Simulation summary

Q: What does HSE06 on r2SCAN+rVV10 geometries give for a free-standing (001) film of 6 cation layers cut from polar orthorhombic (Pca21) ZrO2 (polar axis c, with 1 × (O replaced by N on the positive face and O replaced by F on the negative face) per 27 Å² cell) (remark: this method missed its lab check; the k-mesh can miss a band edge)?
A: The ionization energy from the bulk VBM at the positive polar surface is 8.95 eV and the bulk-based ionization potential (IP) of the negative polar face is 8.32 eV.

Q: What does r2SCAN+rVV10 give for a free-standing (110) film of 8 cation layers cut from polar orthorhombic (Pca21) Hf0.5Zr0.5O2 (polar axis c, Hf and Zr in alternate planes, with 1 × (O replaced by 2 F) on each face per 37 Å² cell) (remark: not checked against measurements; the k-mesh can miss a band edge)?
A: The mean ionization potential (IP) of the top and bottom surfaces is 8.15 eV, the electron affinity χ (two-surface average) is 3.71 eV and the calculated band gap (counting any surface states) is 4.4 eV.

Task: estimate the r2SCAN+rVV10 result for an isolated slab with 3 metal-atom layers built from bulk ferroelectric Pca21 HfO₂ in the (001) orientation (polar axis c, with 2 H2O taken up on each face and 1 × (H⁺ taken off on the positive face and H⁺ added on the negative face) per 26 Å² cell) (remark: the same calculation in HSE06 missed its lab check; sensitive to the arrangement of H; the k-mesh can miss a band edge).
Answer: ionization energy from the bulk VBM at the positive polar surface 6.14 eV and bulk-based ionization potential (IP) of the negative polar face 5.65 eV

Q: What does one-shot HSE06 on r2SCAN+rVV10 orbitals and geometries give for an unsupported (101) slab of rutile TiO₂ (space group P42/mnm) containing 6 cation layers (2×1 cell, with 1 H2O taken up on each face per 50 Å² cell) (remark: not checked against measurements; sensitive to the arrangement of H; the k-mesh can miss a band edge)?
A: The mean ionization potential (IP) of the top and bottom surfaces is 7.23 eV.